DFT results

tetragonal scheelite BiVO4(001) slab, 8.7 Å film by PBEsol -> average nearest-neighbor distance 1.823 angstrom, geometric slab thickness excluding atomic radii 7.492 angstrom, smallest interatomic separation 1.671 angstrom
TiGaSb(100) slab (#43), 6.6 Å film by PBE -> average DOS within approximately ±0.2 eV of the Fermi level 0.886 states/eV per atom
ordered Mg0.5Zn0.5Sn0.5Ge0.5O3 (#146) by SevenNet-l3i5 (machine-learned potential) -> cell volume per atom 11.1 Å³ per atom
GeSb2SeTe3 (#160), two-dimensional (2D) nanosheet, 2 layers by vdW-DF-cx (remark: doubtful) -> work function φ 5.90 eV
ordered PdGe0.5Si0.5(100) slab (#31), 3.5 Å film by PBEsol -> work function φ 4.72 eV
ordered Mg0.5Zn0.5H2O2 (#10), two-dimensional (2D) nanosheet, 1 layer by HSE06@PBE -> theoretical energy band gap 4.36 eV
LaGdH6 (#166), neutral Gd vacancy defect, 32-atom cell, from the pure elements by PBE -> energy of formation 6.36 eV
SnGeSiN4 (#6), Ge-site Sb (site 1 of 2), 1 in 4 by PBE (remark: doubtful) -> substitutional energy 2.92 eV
TiNiSi2(100) slab (#31), 5.7 Å film by RPBE -> average DOS within approximately ±0.2 eV of the Fermi level 0.715 states/eV per atom
Ti2GaAl (P4/mmm), (110) surface, 6.0 Å film by PBE -> work function φ 4.05 eV
BaFe2PAs (#107) by PET-OMat-S (machine-learned potential) -> incompressibility 79 GPa
WZ GaAs(10-10) slab, 14.0 Å film by LDA (remark: doubtful: it includes the strain energy of another functional's geometry) -> surface formation energy 0.70 J/m² [experiment: GaAs (F-43m): surface energy 0.87 J/m² ((110) face, fracture energy, fracture experiments)]
K2TlBi3S6 (C2/m) by PBEsol (remark: doubtful: it relaxed to a cell whose proportions differ from the given one's by over 8%) -> E_form -0.71 eV per atom
Ru4Cu3Ag (#166) by PET-OMAD-S (machine-learned potential) -> Hill-averaged shear modulus G_H 76.27 GPa, Young's modulus (Voigt–Reuss–Hill average) 205.8 GPa, stiffness matrix element C11 363.4 GPa, stiffness matrix element C12 228.5 GPa, stiffness matrix element C13 130.5 GPa, stiffness matrix element C33 357.1 GPa
PbSi3GeC5 (#160) by PET-OMat-S (machine-learned potential) -> cell volume per atom 12.3 Å³ per atom
Ge5Si2C (#156), neutral antisite C on the Si sublattice (site 1 of 2), 32-atom cell by PBE -> average DOS within approximately ±0.4 eV of the Fermi level 0.125 states/eV per atom
ordered In0.5Ga0.5Sb(11-20) slab (#156), 6.7 Å film by PBEsol -> valence band maximum below the vacuum level 4.92 eV
A15 Nb3Ge (Pm-3n), Bi substituting for Ge, 25% Bi by PBE (remark: doubtful) -> average DOS within approximately ±0.4 eV of the Fermi level 0.906 states/eV per atom
tetragonal BiOCl (#129), two-dimensional (2D) nanosheet, 2 layers by HSE06@PBE -> CBM depth below vacuum 4.54 eV
orthorhombic TaNi3(100) slab, 8.5 Å film by PBE -> average DOS within approximately ±0.2 eV of the Fermi level 0.710 states/eV per atom
Ag2CuSn (#11) by PBE -> E_form 0.02 eV per atom
BiSbSTe2 (R3m) by PET-OMAD-S+D3(BJ) (machine-learned potential) -> incompressibility 49 GPa
ordered HfTe0.5Se1.5 (#164), two-dimensional (2D) nanosheet, 2 layers by r2SCAN+rVV10 -> CBM depth below vacuum 5.14 eV
TaN (#189) by revPBE -> theoretical energy band gap 0.00 eV [experiment: band gap 0 eV (ε, hexagonal, a metal, no gap)]